Calculations on Ir4Co in I4/m with DFT-HSE06 yield a magnetic moment of 0.50 μB/atom.
Calculations on the (110) surface of NbVFe2 in P4/mmm (7.9 Å film) with DFT-r2SCAN (remark: doubtful) yield a magnetic moment of 0.47 μB/atom.
With v2-sregTM, we obtain for a Ni3Rh(0001) slab in P63/mmc, No. 194 (t_film = 8.2 Å) a magnetic moment of 0.82 μB/atom.
With HSEsol, we obtain for Fe2Mo in P63/mmc, No. 194 a magnetic moment of 1.90 μB/atom.